DFT results

Q: What does PET-OMat-S (machine-learned potential) give for Mo7Al (Fm-3m)?
A: The formation energy from the elements is 0.23 eV per atom.

Q: What does SevenNet-l3i5+D3(BJ) (machine-learned potential) give for MgLaYO4 (Aem2)?
A: The volume is 13.1 Å³ per atom.